{"formula": "NaV5S8", "sg": "Cm", "xc": "r²SCAN shifted to the HSE06 gap", "calculated onset above band gap [eV]": 0.00, "onset of direct absorption at 10 per μm [eV]": 1.50, "direct absorption at 589 nm [per μm]": 25, "efficiency of an ideal solar cell 0.5 μm thick by direct absorption [%]": 32.7}
{"formula": "CoSb2-type RhP2", "xc": "GW (G₀W₀@r²SCAN)", "quasiparticle weight at valence top": 0.77, "quasiparticle weight at conduction bottom": 0.76}
{"formula": "LaY2Al9", "sg": "R-3m", "xc": "r2SCAN", "interband ε2 (0.5 eV)": 120, "interband ε2 (0.75 eV)": 67, "interband ε2 (1 eV)": 62, "interband ε2 (1.25 eV)": 51, "interband ε2 (1.5 eV)": 40, "interband ε2 (2 eV)": 25}
{"formula": "La3NiGa5", "sg": "P-62m", "xc": "r2SCAN", "nearest neighbours (Ni–Ga) [Å]": 2.75, "nearest neighbours (Ga–Ga) [Å]": 2.82, "nearest neighbours (La–Ni) [Å]": 2.87}